| Crystal | Space group | Theory | Result | expt. |
|---|---|---|---|---|
| Si₆C₆H₇ | Cm, No. 8 | HSE06 | calculated direct gap Eg^dir 3.24 eV | - |
| TeS2 | R-3m | HSE06+D3 | calculated direct gap Eg^dir 0.79 eV; calculated fundamental gap including spin–orbit effects 0.62 eV; ρ_calc 4.52 g cm⁻³; energy above the lowest-energy combination of other phases 140 meV/atom | - |
| ordered Li₂Hf₀.₅Ti₀.₅O₃ | C2/c, No. 15 | HSE06 | calculated direct gap Eg^dir 5.28 eV | - |
| Mo₃Li₂S₄ | P1, No. 1 | HSE06 | calculated direct gap Eg^dir 2.29 eV; calculated fundamental gap including spin–orbit effects 2.16 eV | - |
| titanium(IV) oxide | C2/m, No. 12 | r²SCAN | calculated direct gap Eg^dir 3.04 eV | TiO2 (anatase, I41/amd): smallest direct gap = 3.5 eV |
| NaSr4O4F | I4/m | r²SCAN | calculated direct gap Eg^dir 4.09 eV | - |
| Al₂Ca₃Te₂O₁₂ | I4₁/acd, No. 142 | HSE06 | calculated direct gap Eg^dir 4.83 eV | - |
| Y11Ga20AlO48 | C2 | r²SCANh | calculated direct gap Eg^dir 4.88 eV; ρ_calc 5.74 g cm⁻³; energy above the lowest-energy combination of other phases 29 meV/atom | - |
| NiV₂O₁₀P₂ | P2₁/c, No. 14 | r²SCAN+U | calculated direct gap Eg^dir 1.79 eV | - |
| K₈HC₁₃O(OH)₇ | P-1, No. 2 | HSE06 | calculated direct gap Eg^dir 0.62 eV | - |
| Nb₃CsO₈ | P-1, No. 2 | HSE06 | calculated direct gap Eg^dir 4.05 eV; ρ_calc 4.27 g cm⁻³ | - |
| MgCa₂TeO₆ | R3, No. 146 | HSE06 | calculated direct gap Eg^dir 5.61 eV; ρ_calc 4.31 g cm⁻³; energy above the lowest-energy combination of other phases 45 meV/atom | - |